Simulation summary

Q: What does r²SCAN give for the complex formed by Mg incorporated on the Al sublattice and Mg incorporated on the Al sublattice in AlN?
A: The E(+1/0) - E_VBM is -0.22 eV, the E(0/-1) - E_VBM is 0.20 eV and the E(-1/-2) - E_VBM is 1.14 eV.

Task: estimate the HSE result for interstitial H in ScAl7N8 in Cm.
Answer: E(+1/-1) - E_VBM 3.35 eV and E_CBM - E(+1/-1) 2.03 eV

Q: What does PBE0 give for the complex formed by La incorporated on the Hf sublattice and La incorporated on the Hf sublattice in HfO₂ in Pca2₁, orthorhombic (remark: the host may rearrange around La_Hf–La_Hf(+2); the host may rearrange around La_Hf–La_Hf(+1))?
A: The E(+2/+1) - E_VBM is 0.85 eV.

Q: What does HSE give for a missing Cu atom in MgCu₂SiTe₄ in I-42m, tetragonal?
A: The E(0/-1) - E_VBM is 0.07 eV and the E_CBM - E(0/-1) is 1.49 eV.

Q: What does HSE give for H in an interstitial position in perovskite YLaO₃ (remark: further charges may be stable)?
A: The E(+1/-1) - E_VBM is 3.74 eV and the E_CBM - E(+1/-1) is 2.59 eV.

Task: estimate the r2SCAN+rVV10 with HSE06 band edges result for Ni incorporated on the Sb sublattice in orthorhombic BiSbSe₃.
Answer: E(+1/0) - E_VBM 0.23 eV, E_CBM - E(+1/0) 1.10 eV, E(0/-1) - E_VBM 0.31 eV and E_CBM - E(0/-1) 1.03 eV

Task: estimate the r2SCAN with HSE06 band edges result for a missing B atom in NbCsB₂O₆ in Pmn2₁, orthorhombic.
Answer: E(+3/+2) - E_VBM 0.94 eV, E_CBM - E(+3/+2) 3.88 eV, E(+2/+1) - E_VBM 1.18 eV, E_CBM - E(+2/+1) 3.64 eV, E(+1/-1) - E_VBM 2.02 eV and E_CBM - E(+1/-1) 2.79 eV

Q: What does r²SCAN give for a calcium–fluorine divacancy in alpha-CaF₂ (remark: the host may rearrange around v_Ca–v_F(+2); a lower state of v_Ca–v_F(+2) may be missing; the host may rearrange around v_Ca–v_F(+1))?
A: The E(+2/+1) - E_VBM is -0.48 eV.

Q: What does r2SCAN+rVV10 with HSE06 band edges give for F incorporated on the O sublattice in C₄H₄BrN₂NaO₃ in C2/c, monoclinic (site 8f at 0.15 0.36 0.86)?
A: The E(+1/0) - E_VBM is 1.85 eV, the E_CBM - E(+1/0) is 2.62 eV, the E(0/-1) - E_VBM is 2.02 eV and the E_CBM - E(0/-1) is 2.45 eV.

Q: What does r2SCAN+rVV10 with HSE06 band edges give for Li incorporated on the Zn sublattice in Zn₃Te₂Se in Cc, monoclinic (site 4a at 0 0.08 0)?
A: The E(0/-1) - E_VBM is 0.06 eV and the E_CBM - E(0/-1) is 2.17 eV.

Q: What does r2SCAN+rVV10 with HSE06 band edges give for Ge on the Hg site in Hg₂GeSiAs₄ in I-4, tetragonal (site 2a at 0 0 0) (remark: further charges may be stable)?
A: The E(+2/+1) - E_VBM is 0.09 eV, the E_CBM - E(+2/+1) is 0.01 eV, the E(+1/0) - E_VBM is 0.09 eV and the E_CBM - E(+1/0) is 0.00 eV.

Task: estimate the HSE result for Ti incorporated on the Ta sublattice in TaMg₂N₃ in C2/m, monoclinic.
Answer: E(0/-1) - E_VBM 0.00 eV and E_CBM - E(0/-1) 2.13 eV

Q: What does r2SCAN with HSE06 band edges give for In incorporated on the Si sublattice in AgBa₂Si₃ in Fddd, orthorhombic (site 32h at 0.11 0.3 0.88)?
A: The E(0/-1) - E_VBM is 0.06 eV and the E_CBM - E(0/-1) is 0.11 eV.

Q: What does HSE give for a missing Te atom in Ga₂Ag₂TeSe₃ in C2, monoclinic?
A: The E(+2/0) - E_VBM is 0.54 eV, the E_CBM - E(+2/0) is 0.82 eV, the E(0/-1) - E_VBM is 0.97 eV, the E_CBM - E(0/-1) is 0.40 eV, the E(-1/-2) - E_VBM is 1.22 eV and the E_CBM - E(-1/-2) is 0.14 eV.

Task: estimate the HSE result for the complex formed by B incorporated on the Ge sublattice and F in an interstitial position in zinc-blende SiGe in F-43m, cubic (an ordered alloy) (remark: B_Ge–F_i(0) can rearrange into a lower defect; B_Ge–F_i can rearrange into a lower defect).
Answer: E(0/-2) - E_VBM 0.85 eV and E_CBM - E(0/-2) 0.25 eV

Task: estimate the HSE result for C incorporated on the O sublattice in beta-TiBa₂O₄ (site 4e at 0.14 0.68 0.64) (remark: further charges may be stable).
Answer: E(+4/+1) - E_VBM 2.87 eV, E_CBM - E(+4/+1) 2.89 eV, E(+1/-1) - E_VBM 3.36 eV, E_CBM - E(+1/-1) 2.41 eV, E(-1/-2) - E_VBM 3.99 eV and E_CBM - E(-1/-2) 1.77 eV

Q: What does r2SCAN with HSE06 band edges give for a N self-interstitial in TiSrN₂ in P4/nmm, tetragonal?
A: The E(+1/0) - E_VBM is 0.82 eV and the E_CBM - E(+1/0) is 1.14 eV.

Q: What does HSE give for Sc on Ni's site in Ni2Sc2O7 in Fd-3m (remark: further charges may be stable)?
A: The E(0/-1) - E_VBM is 0.52 eV and the E_CBM - E(0/-1) is 1.49 eV.

Q: What does r2SCAN+rVV10 with HSE06 band edges give for a missing Ba atom in HfBa₂Se₂S₂ in I4/mmm, tetragonal (remark: further charges may be stable)?
A: The E(+4/+3) - E_VBM is 0.17 eV, the E_CBM - E(+4/+3) is 1.23 eV, the E(+3/+2) - E_VBM is 0.19 eV, the E_CBM - E(+3/+2) is 1.21 eV, the E(+2/-2) - E_VBM is 0.80 eV and the E_CBM - E(+2/-2) is 0.61 eV.

Q: What does PBE0 give for N on O's site next to Si on Ga's site in beta-Ga2O3 in C2/m?
A: The E(+2/+1) - E_VBM is 1.33 eV and the E(+1/0) - E_VBM is 2.30 eV.

Q: What does r2SCAN+rVV10 with HSE06 band edges give for a missing K atom in K₂TeI₆ in P2₁/c, monoclinic (remark: further charges may be stable)?
A: The E(0/-1) - E_VBM is 0.47 eV and the E_CBM - E(0/-1) is 1.70 eV.

Q: What does HSE give for As incorporated on the Ge sublattice in GeSiSe₃ in C2/m, monoclinic?
A: The E(+1/-1) - E_VBM is 0.77 eV and the E_CBM - E(+1/-1) is 0.78 eV.

Q: What does HSE give for H in an interstitial position in weberite-type TaY₃O₇ in C222₁, orthorhombic?
A: The E(+1/-1) - E_VBM is 3.32 eV and the E_CBM - E(+1/-1) is 1.83 eV.

Q: What does HSE give for H incorporated on the O sublattice in cubic Y₂O₃?
A: The E(+1/0) - E_VBM is 4.91 eV, the E_CBM - E(+1/0) is 0.75 eV and the E_CBM - E(0/-1) is 0.74 eV.